First-principles data

1. MgZr2ScRu2 (I4/mmm): vdW-DF (remark: doubtful: it includes the strain energy of another functional's geometry) enthalpy of formation -0.46 eV per atom
2. rhombohedral BaZrPI (R3m): MS0 enthalpy of formation -1.14 eV per atom
3. Mo5V (C2/m): MACE-MPA-0 (machine-learned potential) enthalpy of formation -0.07 eV per atom
4. tetragonal LaYLiAl (P4mm): PET-OMat-S (machine-learned potential) enthalpy of formation -0.18 eV per atom